Computed values

With PBEsol on HSE06 geometries, we obtain for C on O's site next to Nb on Zr's site in monoclinic ZrO2 (P21/c) (charge -2, spin 1/2, on the O site with 4 Zr at a mean 2.21 Å, about C1 symmetry, nucleus: Zr with 7 O at 2.06 to 2.27 Å, 3.46 Å from the atom with the most spin) (remark: not checked against measurements) a quadrupolar coupling constant of ⁹¹Zr of -21.3 MHz.
Calculations on Y on Zr's site in HfZrO4 (Pc) (polar orthorhombic phase, Hf and Zr in alternate (001) planes, charge 0, spin 1/2, about C1 symmetry, nucleus: Zr with 7 O at 1.98 to 2.27 Å, 3.12 Å from the atom with the most spin) with DD-PBE0 on HSE06 geometries (remark: a lower, rearranged state exists) yield a quadrupolar coupling constant of ⁹¹Zr of 26.9 MHz and a site spin magnetisation (Voronoi-cell integration) of -0.006 electrons.
With r2SCAN on HSE06 geometries, we obtain for a missing O atom neighboring H in an interstitial position in zircon-type ZrSiO4 (charge -2, spin 1/2, about C1 symmetry, nucleus: Zr with 1 H at 1.87 Å and 6 O at 2.23 to 2.66 Å, with the most spin) (remark: not checked against measurements) a quadrupolar coupling constant of ⁹¹Zr of -22.4 MHz.